First-principles data

| Crystal | Symmetry | Method | me* [m0] |
|---|---|---|---|
| CdAlSbS | R3m | MS-PBEl | 0.15 |